DFT results

formula	space group	method	remark	lead of the best antiparallel order over parallel spins by the RPA [meV per magnetic atom]
MnSeO3	Pnma	derived from the RPA on the spins' coupling (on r²SCAN+U's orbitals)	-	12
triclinic Mn3Sb5O9I3	P-1, No. 2	derived from the RPA on the spins' coupling (on r²SCAN+U's orbitals)	-	6.9
monoclinic BaMn2Fe4O11	Cc, No. 9	derived from the RPA on the spins' coupling (on r²SCAN+U's orbitals)	-	156
LiV4O5F7	P1	derived from the RPA on the spins' coupling (on r²SCAN+U's orbitals)	too small to rank the orders	2